Computed values

With r2SCAN, we obtain for Si substituting for Al at the coincidence interface of Al-terminated θ-CuAl2(001) with O-terminated α-quartz SiO2(0001) (interfacial solute density of one atom per 1.08 nm², 3:5 surface cells in coincidence at 15°, SiO2 side strained by 3.5% and -0.4%) (remark: not checked against measurements; an idealized interface, with no sites tried inside the SiO2; the partner has distorted; the fracture surfaces are metastable; the conductor would break within itself first; the bare oxygen-rich face may have a lower form) a free-surface segregation energy from a substitutional site in bulk CuAl2 (negative if bound) (solute on the CuAl2 fracture surface) of -0.28 eV.
Calculations on S substituting for Al at the coincidence interface of Al-terminated θ-CuAl2(001) with Ti(0001) (area per solute 1.08 nm², surface cell ratio 3:15, relative rotation 15°, residual Ti strain 0.1% / -3.6%) with r2SCAN (remark: not checked against measurements; an idealized interface, with no sites tried inside the Ti; the partner has distorted; a lower, rearranged form isn't counted; the host has moments that may be an artifact; the interface was relaxed in a higher electronic state; the conductor would break within itself first) yield a free-surface segregation energy from a substitutional site in bulk CuAl2 (negative if bound) (solute on the Ti fracture surface) of -3.74 eV.
Calculations on S substituting for Cu at the coincidence interface of Al-terminated θ-CuAl2(001) with TiN(001) (interfacial solute density of one atom per 0.72 nm², 1:4 surface cells in coincidence at 0°, TiN side strained by 0.3% and 0.3%) with r2SCAN (remark: not checked against measurements; an idealized interface, with no sites tried inside the TiN) yield a free-surface segregation energy from a substitutional site in bulk CuAl2 (negative if bound) (solute on the CuAl2 fracture surface) of -2.41 eV.
With r2SCAN, we obtain for Cu substituting for Al at the metastable form of the coincidence interface of Al-terminated θ-CuAl2(001) with N-terminated WC-type TaN(0001) (interface area per antisite atom 1.08 nm², commensurate at 3:15 surface cells, 15° twist, TaN strains 0.1% / -3.7%) (remark: not checked against measurements; an idealized interface, with no sites tried inside the TaN; the clean interface may be only metastable; a lower structure may exist; the fracture surfaces are metastable; a lower, rearranged form isn't counted; the conductor would break within itself first) a free-surface segregation energy from a substitutional site in bulk CuAl2 (negative if bound) (antisite atom on the CuAl2 fracture surface) of -0.70 eV.